formula	system	theory	remark	segregation energy from the film's middle (negative if favorable) [eV per Lu]
unsupported (001) nanosheet comprising 6 cationic layers of orthorhombic Pca21-HfO2	P along [001], 1×2 supercell, 2 each of OH⁻ on the (+) polar surface and H⁺ on the (−) polar surface, Hf-site doping with 2 Lu plus 1 O vacancy per 52 Å² supercell, Lu in cation layer 1 counted from the (+) surface	PBEsol on r2SCAN+rVV10 geometries	the same calculation in r2SCAN+rVV10 missed its lab check; includes a lasting rearrangement of the host	0.104